Calculated properties

[r2SCAN] monoclinic Ca₂Pd₂O₅ (Pm): density = 5.53 g/cm³, energy relative to the most stable decomposition products = 50 meV per atom, cohesive energy = 4.72 eV atom⁻¹
[r2SCAN] monoclinic Zr₂RuO₆ (P2₁/c): computed direct gap Eg^dir = 0.59 eV